| formula | space group | system | method | remark | result |
|---|---|---|---|---|---|
| wurtzite ZnO | No. 186 | lithium–aluminum defect pair (Li_Zn–Al_Zn), charge 0, Cs symmetry, local vibrational mode: the 10th highest of 10, in a phonon gap | r2SCAN | - | share of the mode's kinetic energy (on the defect's Al) 0.29; share of the mode's kinetic energy (on an O 1.80 Å from the defect's Al, the higher in share of 2 such) 0.11; share of the mode's kinetic energy (on an O 1.79 Å from the defect's Al) 0.11; share of the mode's kinetic energy (on an O 1.80 Å from the defect's Al, the lower in share of 2 such) 0.10; share of the mode's kinetic energy (on an O 1.76 Å from the defect's Al) 0.05; angle of the motion from the c axis (for the defect's Al) 55 degrees |
| cubic Y₂O₃ | - | silicon–nitrogen defect pair (Si_Y–N_O), charge -2, C1 symmetry, local vibrational mode: the 3rd highest of 3, mainly a stretch of O-Si | r2SCAN | - | share of the mode's kinetic energy (on an O 1.75 Å from the defect's Si) 0.39; share of the mode's kinetic energy (on the defect's Si) 0.19; share of the mode's kinetic energy (on a nearby O) 0.10; share of the mode's kinetic energy (on the defect's N) 0.03; share of the mode's kinetic energy (on an O 1.73 Å from the defect's Si) 0.02 |
| wurtzite GaN | - | nitrogen–phosphorus defect pair (Nᵢ–P_N), charge +1, C1 symmetry, local vibrational mode: the 2nd highest of 6 found about its light atoms | r2SCAN | may lie within the host's longitudinal optical band | share of the mode's kinetic energy (on the defect's N) 0.33; share of the mode's kinetic energy (on a nearby N, the higher in share of 2 such) 0.12; share of the mode's kinetic energy (on an N 1.74 Å from the defect's P) 0.10; share of the mode's kinetic energy (on a nearby N, the lower in share of 2 such) 0.08; share of the mode's kinetic energy (on an N 1.78 Å from the defect's P) 0.07; share of the mode's kinetic energy (on the defect's P) 0.04 |
| 2H-AlN | - | nitrogen–hydrogen defect pair (Nᵢ–Hᵢ), charge +1, C1 symmetry, local vibrational mode: the highest of 4, mainly a stretch of N-H | r2SCAN | - | share of the mode's kinetic energy (on the defect's H) 0.94; share of the mode's kinetic energy (on the defect's N) 0.06; angle of the motion from the c axis (for the defect's H) 83 degrees |
| zinc-blende GaAs | F-43m | C on As's site next to Sn on Ga's site, charge 0, C3v symmetry, local vibrational mode: the 2nd highest of 2, mainly a stretch of Sn-C | r2SCAN | - | share of the mode's kinetic energy (on the defect's C) 0.95; share of the mode's kinetic energy (on a Sn 2.22 Å from the defect's C) 0.03; angle of the motion from a ⟨111⟩ direction (for the defect's C) 1 degrees |
| 2H-WS2 | P63/mmc | N on S's site next to Nb on W's site, 2H polytype, at the measured lattice, charge 0, Cs symmetry, local vibrational mode: the 2nd highest of 5 | r2SCAN | - | share of the mode's kinetic energy (on the defect's N) 0.93; share of the mode's kinetic energy (on a Nb 2.04 Å from the defect's N) 0.03; angle of the motion from the c axis (for the defect's N) 70 degrees |
| bixbyite In2O3 | Ia-3 | F on O's site next to Si on In's site, charge +2, C1 symmetry, local vibrational mode: the 5th highest of 5, in a phonon gap | r2SCAN | may lie within the host's longitudinal optical band | share of the mode's kinetic energy (on the defect's F) 0.22; share of the mode's kinetic energy (on an O 1.69 Å from the defect's Si) 0.16; share of the mode's kinetic energy (on an O 1.70 Å from the defect's Si, the higher in share of 2 such) 0.12; share of the mode's kinetic energy (on the defect's Si) 0.06; share of the mode's kinetic energy (on an O 1.67 Å from the defect's Si) 0.04; share of the mode's kinetic energy (on an In 2.21 Å from the defect's F) 0.03 |
| diamond-cubic Ge | Fd-3m | As on Ge's site next to interstitial H, at the measured lattice, charge 0, C3v symmetry, local vibrational mode: the highest of 2, mainly a stretch of Ge-H | r2SCAN | the cell may be too small | share of the mode's kinetic energy (on the defect's H) 0.99; angle of the motion from a ⟨111⟩ direction (for the defect's H) 0 degrees |